Q: What does PBEsol give for GeBi₂S₂Te₂ in I-4m2, #119 (P = 8 GPa)?
A: The (V − V0)/V0 is -11.50 %.

Q: What does PBE+D3(BJ) give for PbSiP₂ in P3m1, #156 (P = 2 GPa)?
A: The (V − V0)/V0 is -5.278 %.

Task: estimate the PBEsol result for Ru₂NiGe₂Si in P3m1, #156 (P = 3 GPa).
Answer: (V − V0)/V0 -1.320 %

Task: estimate the PBEsol result for Hf₂TiO₆ in I4/mmm, #139 (P = 4 GPa).
Answer: (V − V0)/V0 -1.436 %

Q: What does PBE give for SrCeCuO₄ in I4mm, #107 (P = 15 GPa)?
A: The (V − V0)/V0 is -9.667 %.

Q: What does PBE+D3(BJ) give for TaMoS2Se2 in P3m1 (at 6 GPa)?
A: The (V − V0)/V0 is -8.250 %.

Task: estimate the r2SCAN result for TaSbO₅ in I4mm, #107 (P = 2 GPa).
Answer: (V − V0)/V0 -1.499 %

Task: estimate the PBEsol result for PtCo₃SiS₂ in R-3m, #166 (P = 15 GPa).
Answer: (V − V0)/V0 -8.519 %

Task: estimate the PBE result for Te2MoO9 in P4/mmm (at 7.5 GPa).
Answer: (V − V0)/V0 -4.147 %

Q: What does PBE+D3(BJ) give for In₂SbBi in P4mm, #99 (P = 3 GPa)?
A: The (V − V0)/V0 is -6.155 %.

Q: What does PBEsol give for lutetium tantalate (LuTaO₄) in P-4m2, #115 (P = 10 GPa)?
A: The (V − V0)/V0 is -4.519 %.

Task: estimate the PBEsol result for In3Ga2P4As in R3m (at 4 GPa).
Answer: (V − V0)/V0 -5.012 %